Simulation summary

## α-cristobalite SiO2(101) surface with 4.9 single silanol groups per nm², band of the torsion of OH bonded to Si (one mode per cell) at the reacting site after the step O-Ru(C5H5)* + H2O + H2O → O-Ru(OH)* + CpH + H2O (earlier: RuCp2 binds at O-H and loses Cp as CpH), cell covering 1.6 square nanometres
rev-vdW-DF2 results
remark: not checked against measurements; the product may have lower forms
per-cell infrared absorption intensity for light polarized normal to the surface: 3.8 km/mol

## hydrogen-terminated silicon (100)-(2×1) with one hydrogen atom at each end of every dimer, band of the rock of CH3 bonded to Si (mixed with the antisymmetric Si-C stretch of CH3 bonded to Si; the 2nd highest in wavenumber of 3 such; 2 modes per cell) at the reacting site after the step Si-H* + SiMe3(NMe2) → Si-SiMe3* + HNMe2, cell covering 1.2 square nanometres
r2SCAN+rVV10 results
remark: not checked against measurements; the product may have lower forms
per-cell infrared absorption intensity for light polarized normal to the surface: 2.2 km/mol

## hydroxylated (-111)-oriented monoclinic HfO2 surface with 2.3 × 10¹⁴ terminal and 2.3 × 10¹⁴ bridging OH per cm², band of the antisymmetric Hf-O stretch of O bonded to four Hf (mixed with the symmetric Hf-O stretch of OH bonded to two Hf; Hf-O stretch of O bonded to C and Hf; one mode per cell) at the reacting site after the step O-H* + Hf(OMe)4 → O-Hf(OMe)3* + MeOH, cell covering 1.3 square nanometres
DFT (PBEsol) results
remark: not checked against measurements; the product may have lower forms; less sure, as it couples to atoms that were held
per-cell infrared absorption intensity for light polarized normal to the surface: 33 km/mol